Computed values

Task: estimate the HISS + transition-state theory with r2SCAN prefactors result for interstitial H in amorphous InGaZnO4 of low density (5.24 g/cm³) (168-atom sample no. 8) (remark: a learned potential made the glass; the activation energy is too high, to judge by measurements).
Answer: activation energy of the defect's diffusivity (charge +1, 100 to 400 °C) 1.69 eV and log10 of the diffusivity's Arrhenius prefactor in cm²/s (charge +1, 100 to 400 °C) -1.5